First-principles data

[DFT-PBEsol] MgTe (magnesium telluride) (P63mc), under uniaxial strain of +1% in the [11-20] direction: volume = 33 Å³ per atom
[r2SCAN+rVV10] MoReS6 (P4/m): formation energy = -0.3 eV per atom
[DFT-PBEsol] wurtzite CdO (P63mc), +2% biaxial strain in the (0001) plane, other dimensions held: mean distance to the nearest neighbour = 2.224 Å, shortest distance from Cd to its first shell of neighbours = 2.224 Å, longest distance from Cd to its first shell of neighbours = 2.245 Å
[DFT (LDA)] Na2Zn3Te4 (P-43m), +0.5% (111) biaxial strain: hole mass (harmonic mean over directions) = 0.234 m_e, energy relative to the unstrained cell = 0.104 meV/atom, mean in-plane stress, positive in tension = 0.151 GPa